When Tl3LaSc2Te6 (C2/m) is calculated with r²SCAN+rVV10, the number of electrons in occupied 3d states per Sc atom is 1.6, the occupied Sc 3d band center relative to the valence band maximum is -2.69 eV, the number of electrons in occupied 5s states per Te atom is 1.7, the occupied Te 5s band center relative to the valence band maximum is -11.29 eV, the number of electrons in occupied 5p states per Te atom is 4.5 and the occupied Te 5p band center relative to the valence band maximum is -2.79 eV.
When Ge3 Sr1 Ta1 (P63/mmc) is calculated with r²SCAN, the number of electrons in occupied 5d states per Ta atom is 4.1, the Ta 5d-band center vs. EF (occupied states) is -2.51 eV, the number of electrons in occupied 4s states per Ge atom is 1.4, the Ge 4s-band center vs. EF (occupied states) is -8.79 eV, the number of electrons in occupied 4p states per Ge atom is 3.0 and the Ge 4p-band center vs. EF (occupied states) is -2.91 eV.
When Ag14 Mg1 Sb1 (Amm2) is calculated with r²SCAN, the number of electrons in occupied 4d states per Ag atom is 9.9, the Ag 4d-band center vs. EF (occupied states) is -4.82 eV, the number of electrons in occupied 5s states per Sb atom is 1.8, the Sb 5s-band center vs. EF (occupied states) is -9.74 eV, the number of electrons in occupied 5p states per Sb atom is 4.0 and the Sb 5p-band center vs. EF (occupied states) is -3.89 eV.
When Co1 Cu4 Ni7 (P-3m1) is calculated with r²SCAN, the number of electrons in occupied 3d states per Co atom is 7.7, the Co 3d-band center vs. EF (occupied states) is -2.99 eV, the number of electrons in occupied 3d states per Ni atom is 8.8, the Ni 3d-band center vs. EF (occupied states) is -2.11 eV, the number of electrons in occupied 3d states per Cu atom is 9.8 and the Cu 3d-band center vs. EF (occupied states) is -3.07 eV.
We ran r²SCAN+rVV10 on Ge1 Te4 U1 (Cmc21) and found that its number of electrons in occupied 5s states per Te atom is 1.8, its occupied Te 5s band center relative to the valence band maximum is -10.79 eV, its number of electrons in occupied 5p states per Te atom is 4.1 and its occupied Te 5p band center relative to the valence band maximum is -2.38 eV.
When La4NiPt2 (C2/m) is calculated with r²SCAN, the number of electrons in occupied 5d states per Pt atom is 8.8 and the Pt 5d-band center vs. EF (occupied states) is -3.81 eV.
When Bi3 Ca2 Pd5 (Cmc21) is calculated with r²SCAN, the number of electrons in occupied 4d states per Pd atom is 9.5, the Pd 4d-band center vs. EF (occupied states) is -2.75 eV, the number of electrons in occupied 6s states per Bi atom is 1.8, the Bi 6s-band center vs. EF (occupied states) is -11.23 eV, the number of electrons in occupied 6p states per Bi atom is 3.6 and the Bi 6p-band center vs. EF (occupied states) is -3.07 eV.
We ran r²SCAN on Au2CuAl (Cm) and found that its number of electrons in occupied 5d states per Au atom is 9.7, its Au 5d-band center vs. EF (occupied states) is -5.31 eV, its number of electrons in occupied 3d states per Cu atom is 9.8, its Cu 3d-band center vs. EF (occupied states) is -2.88 eV, its number of electrons in occupied 3p states per Al atom is 2.6 and its Al 3p-band center vs. EF (occupied states) is -4.55 eV.
We ran r²SCAN+rVV10 on Ba4 Ni1 Rh2 Zn1 (P-6m2) and found that its number of electrons in occupied 5p states per Ba atom is 6.0, its Ba 5p-band center vs. EF (occupied states) is -13.95 eV, its number of electrons in occupied 3d states per Ni atom is 9.0, its Ni 3d-band center vs. EF (occupied states) is -1.38 eV, its number of electrons in occupied 4d states per Rh atom is 8.9 and its Rh 4d-band center vs. EF (occupied states) is -1.99 eV.
When Ag7 Al2 (P-3m1) is calculated with r²SCAN, the number of electrons in occupied 4d states per Ag atom is 9.8, the Ag 4d-band center vs. EF (occupied states) is -5.19 eV, the number of electrons in occupied 3p states per Al atom is 2.7 and the Al 3p-band center vs. EF (occupied states) is -3.31 eV.
We ran r²SCAN on Ba6 O16 Rh5 (Cmce) and found that its number of electrons in occupied 5p states per Ba atom is 5.9, its Ba 5p-band center vs. EF (occupied states) is -11.79 eV, its number of electrons in occupied 4d states per Rh atom is 7.0, its Rh 4d-band center vs. EF (occupied states) is -3.82 eV, its number of electrons in occupied 2p states per O atom is 5.0 and its O 2p-band center vs. EF (occupied states) is -3.37 eV.
When Fe1 In2 O4 (I41/amd) is calculated with r²SCAN+U, the number of electrons in occupied 2p states per O atom is 5.0 and the occupied O 2p band center relative to the valence band maximum is -3.82 eV.
When B1 Ga2 Ru2 Y1 (P4/mmm) is calculated with r²SCAN, the number of electrons in occupied 4p states per Ga atom is 2.2, the Ga 4p-band center vs. EF (occupied states) is -3.30 eV, the number of electrons in occupied 2p states per B atom is 2.3 and the B 2p-band center vs. EF (occupied states) is -3.97 eV.
When As2 Hf6 V1 (P-62m) is calculated with r²SCAN, the number of electrons in occupied 4p states per As atom is 3.7 and the As 4p-band center vs. EF (occupied states) is -4.26 eV.
When C5H5CoN7O2 (P21/c) is calculated with r²SCAN+rVV10, the number of electrons in occupied 2p states per N atom is 3.0, the occupied N 2p band center relative to the valence band maximum is -5.39 eV, the number of electrons in occupied 1s states per H atom is 0.5 and the occupied H 1s band center relative to the valence band maximum is -7.16 eV.
When Ba1 Li1 Sc1 Se3 (Cmcm) is calculated with r²SCAN, the number of electrons in occupied 5p states per Ba atom is 6.0, the occupied Ba 5p band center relative to the valence band maximum is -12.65 eV, the number of electrons in occupied 3d states per Sc atom is 1.6, the number of electrons in occupied 4p states per Se atom is 5.1 and the occupied Se 4p band center relative to the valence band maximum is -1.92 eV.